Cl-covered RuAl(110) (1.0 Cl/nm² on the terrace), etch step *Al + *Cl → AlCl(g) (the Al is an adatom, and takes Cl from the terrace), 1.00 nm² supercell by RPBE//r2SCAN+rVV10 (remark: not checked against measurements; its electronic state is in doubt; r2SCAN+rVV10's magnetism here may be an artefact) => activation barrier 0.28 eV, reverse barrier from the adsorbed products 0.95 eV, overall barrier including desorption (largest rise from any state to a later one) 2.60 eV
AlN(0001) with 3/4 ML NH2 and 1/4 ML NH3 on the top-layer Al atoms, reaction N-H* + butanal → N-(butanal·H)*, surface cell area 1.00 nm² by r2SCAN+rVV10 (remark: this method missed its lab check on barriers; a lower, reacted state exists; the polar slab has an unscreened field) => activation barrier relative to the adsorbed state 0.65 eV
clean Si(001)-(2×1) apart from the reaction site, reaction Br* + H* → HBr(g) (recombinative desorption) at neighbouring atoms of two dimers in one row (Si-Br and Si-H), 2.36 nm² supercell by r2SCAN+rVV10 (remark: this method missed its lab check on barriers; no saddle was found; the reference surface relaxed to a lower form) => activation barrier 2.86 eV
bare bixbyite In2O3(111), reaction Hf(NMe2)4 → Hf(NMe2)3* + NMe2* (dissociative adsorption), 1.78 nm² supercell by r2SCAN+rVV10 (remark: this method missed its lab check on barriers; a higher saddle may lie on the way; the saddle covers only a later part of the step) => Ea from the adsorbed state 0.95 eV, transition-state energy relative to the separated reactants -2.41 eV, Ea,overall (largest energy increase from any state to a later one) 0.95 eV
amorphous HfO2 surface with an OH density of 6.7 nm⁻², reaction Ru(PhEt)(Et-chd) → Ru(PhEt)* + Et-chd (Ru(PhEt)(Et-chd) = (1-ethyl-1,4-cyclohexadiene)(ethylbenzene)ruthenium), surface cell area 1.19 nm² by HSE06-D3(BJ)//r2SCAN+rVV10 (remark: r2SCAN+rVV10 missed its lab check on barriers; a higher saddle may lie on the way; a lower path may exist; a structure isn't fully relaxed; crowded by its periodic images; one patch of a glass that a learned potential made; the saddle may be that of another motion) => activation barrier relative to the adsorbed state 2.53 eV
amorphous MoO3 with an OH density of 4.1 nm⁻², as a model of native Mo oxide, reaction MoCp2H2 → MoH(C5H5)2* + H* (MoCp2H2 = bis(cyclopentadienyl)dihydridomolybdenum), surface cell area 1.46 nm² by rev-vdW-DF2//r2SCAN+rVV10 (remark: r2SCAN+rVV10 missed its lab check on barriers; one patch of a glass that a learned potential made; the path was followed in a higher electronic state) => activation barrier relative to the adsorbed state 0.89 eV, transition-state energy relative to the separated reactants -0.78 eV
amorphous SiO2 with 4.1 OH per nm², reaction OH* + BuPO3H2 → O2P(OH)Bu* + H2O (BuPO3H2 = butylphosphonic acid), 1.45 nm² cell by optB88-vdW//r2SCAN+rVV10 (remark: r2SCAN+rVV10 missed its lab check on barriers; one patch of a glass that a learned potential made; the slab has a lower form) => activation barrier relative to the adsorbed state 1.03 eV, transition-state energy relative to the separated reactants -0.70 eV
H-covered Ge(110), reaction PH3(g) + H* → PH2* + H2(g) (exchange with a surface group; the two bonds swap partners) at a surface Ge atom, 1.36 nm² cell by rev-vdW-DF2//r2SCAN+rVV10 (remark: not checked against measurements) => Ea from the adsorbed state 1.94 eV, transition-state energy relative to the separated reactants 1.79 eV, reverse barrier from the adsorbed products 2.16 eV, overall energy barrier including desorption (largest rise from any state to a later one) 1.94 eV
amorphous Ta2O5 surface with an OH density of 4.7 nm⁻², reaction O-H* + Ru(acac)3 → O-Ru(acac)2* + Hacac (Ru(acac)3 = tris(acetylacetonato)ruthenium), surface cell area 1.27 nm² by r2SCAN+rVV10 (remark: this method missed its lab check on barriers; crowded by its periodic images; one patch of a glass that a learned potential made; the slab has a lower form) => activation barrier relative to the adsorbed state 1.73 eV, transition-state energy relative to the separated reactants -0.20 eV
otherwise H-covered Si(110), reaction Cl* + H* → HCl(g) (recombinative desorption) at two bonded surface atoms (Ge-Cl and Ge-H), 1.25 nm² cell by HSE06-D3(BJ)//r2SCAN+rVV10 with a ωB97M-V cluster correction (remark: r2SCAN+rVV10 missed its lab check on barriers) => activation barrier 2.24 eV, reverse barrier from the adsorbed products 0.31 eV, overall energy barrier including desorption (largest rise from any state to a later one) 2.26 eV
TiN(100) (clean surface), reaction nPrCOOH → C4H7O2* + H* (by O-H scission, with the H going to the surface's N; nPrCOOH = butanoic acid), surface cell area 1.16 nm² by r2SCAN+rVV10 (remark: this method missed its lab check on barriers; the saddle may be that of another motion) => activation barrier relative to the adsorbed state 0.02 eV, transition-state energy relative to the separated reactants -1.32 eV, greatest barrier out of a local minimum on the reaction path 0.63 eV
clean TiO2-terminated (001) surface of tetragonal SrTiO3, etch step *OH + *OH → *O + H2O(g) (H2O forming from OH and a neighbouring OH; once the site has reacted with 2 HBr), 1.21 nm² supercell by HSE06-D3(BJ)//r2SCAN+rVV10 (remark: not checked against measurements; the initial surface may have a lower form) => activation barrier 0.97 eV, reverse barrier from the adsorbed products 0.14 eV
clean (11-20) face of InN, reaction Ge (adatom) + In (top layer) → Ge (top layer) + In (adatom) (an adatom's exchange into the top layer), 1.40 nm² supercell by rev-vdW-DF2//r2SCAN+rVV10 (remark: not checked against measurements) => activation barrier 0.68 eV, Ea,rev (from an intermediate) 2.03 eV
bare rutile-phase TiO2(110) slab, etch step COF2(g) → COF (on 1 O) + F (on 1 Ti) (COF2 breaking its C-F bond), 1.15 nm² supercell by rev-vdW-DF2//r2SCAN+rVV10 (remark: not checked against measurements; sensitive to the slab's thickness) => Ea from the adsorbed state 0.71 eV, transition-state energy relative to the separated reactants 0.13 eV, reverse reaction barrier 1.74 eV, Ea,overall (largest rise from any state to a later one) 0.71 eV
amorphous Al2O3 with 7.2 OH per nm², reaction C3H7Cl2Si* + H* → C3H8 + Cl2Si* at a full inhibitor layer of trichloro(propyl)silane (bound by Si(nPr)Cl3 + H* → SiC3H7Cl2* + HCl; 2.7 per nm²), 1.11 nm² cell by r2SCAN+rVV10 (remark: this method missed its lab check on layers' densities and losses; a lower path may exist; one patch of a glass that a learned potential made; the saddle may be that of another motion; the slab has a lower form) => activation energy 2.33 eV
amorphous InGaZnO4 surface with an OH density of 6.9 nm⁻², reaction O-H* + O-BCl2* → (O)2BCl* + HCl (later ligand exchange; following O-H* + BCl3 → O-BCl2* + HCl; the grafted B is bonded to one O and one OH of the surface), 1.16 nm² supercell by rev-vdW-DF2//r2SCAN+rVV10 (remark: r2SCAN+rVV10 missed its lab check on barriers; a higher saddle may lie on the way; no saddle was found; one patch of a glass that a learned potential made) => E_act, measured from the start of the reaction coordinate 1.26 eV
otherwise H-covered 4H-SiC(0001), reaction SiHCl3(g) → SiCl3* + H* (dissociative adsorption) at two neighbouring top atoms (bare Si and bare Si), 0.98 nm² cell by ωB97M-V//r2SCAN+rVV10 (remark: r2SCAN+rVV10 missed its lab check on barriers; a barrierless path may exist; a spin crossing wasn't calculated; its electronic state is in doubt) => Ea from the adsorbed state 0.14 eV, transition-state energy relative to the separated reactants -0.22 eV, Ea,rev 2.94 eV, Ea,overall (largest energy increase from any state to a later one) 0.14 eV
a-SiC:H with 42 at.% H (modeled as Si40C44H60), reaction Si-CH3 + H2 → Si-H + CH4 of one molecule with one Si-CH3 bond, bond with min. ETS among those tested by r2SCAN on r2SCAN+rVV10 geometries (remark: barely checked against measurements; the glass is a bond-switching model; probably about 0.2 eV too low, to judge by coupled cluster on molecules) => ETS − E(lowest state of the molecule beside the bond) 2.06 eV
(0001) surface of β-Si3N4 covered by 6.0 NH2 and 6.0 NH per nm², reaction N-H* + Hf(MeCp)2Me(OMe) → N-Hf(MeCp)2(OMe)* + CH4 (first ligand exchange), 1.50 nm² supercell by HSE06-D3(BJ)//r2SCAN+rVV10 (remark: r2SCAN+rVV10 missed its lab check on barriers) => Ea from the adsorbed state 1.54 eV, transition-state energy relative to the separated reactants 0.71 eV, reverse barrier from the adsorbed products 2.22 eV, overall energy barrier including desorption (largest rise from any state to a later one) 1.54 eV
bare hexagonal La2O3(0001), reaction HfCl4 → HfCl3* + Cl* (dissociative adsorption), 1.20 nm² cell by RPBE//r2SCAN+rVV10 (remark: r2SCAN+rVV10 missed its lab check on barriers; a lower path may exist; the saddle may be that of another motion) => Ea from the adsorbed state 0.32 eV, transition-state energy relative to the separated reactants -0.65 eV, Ea,rev 0.04 eV
hydroxylated (010) surface of β-Ga2O3 with terminal and bridging OH densities of 5.8 and 5.8 nm⁻², respectively, reaction O-H* + (O)2GaEt* → (O)3Ga* + C2H6 (later ligand exchange; following O-H* + GaEt3 → O-GaEt2* + C2H6 and then O-H* + O-GaEt2* → (O)2GaEt* + C2H6; the grafted Ga is bonded to two O and two OH of the surface), 1.37 nm² supercell by rev-vdW-DF2//r2SCAN+rVV10 (remark: r2SCAN+rVV10 missed its lab check on barriers) => activation barrier 1.53 eV, reverse barrier from the adsorbed products 1.31 eV
Pt(111) whose terrace holds 3.7 Cl atoms per nm², etch step *PtCl2 + *Cl → PtCl3(g) (the Pt is an adatom, and takes Cl from the terrace), 1.07 nm² supercell by r2SCAN+rVV10 (remark: not checked against measurements; its electronic state is in doubt) => activation barrier 0.50 eV, reverse barrier from the adsorbed products 0.58 eV
GaN(0001), with OH on three in four of the top Ga atoms and H2O on the rest, reaction O-H* + Hf(NMe2)4 → O-Hf(NMe2)3* + HNMe2 (first ligand exchange), 1.05 nm² supercell by rev-vdW-DF2//r2SCAN+rVV10 (remark: r2SCAN+rVV10 missed its lab check on barriers; a barrierless path may exist; a lower path may exist; the polar slab has an unscreened field) => Ea from the adsorbed state 0.39 eV, transition-state energy relative to the separated reactants -0.47 eV
clean (-111)-oriented slab of monoclinic ZrO2, etch step CH3Cl(g) → CH3 (on 1 O) + Cl (on 1 Zr) (CH3Cl breaking its C-Cl bond), 1.33 nm² supercell by HSE06-D3(BJ)//r2SCAN+rVV10 (remark: not checked against measurements) => Ea from the adsorbed state 1.52 eV, transition-state energy relative to the separated reactants 0.74 eV, reverse reaction barrier 2.34 eV, Ea,overall (largest rise from any state to a later one) 1.52 eV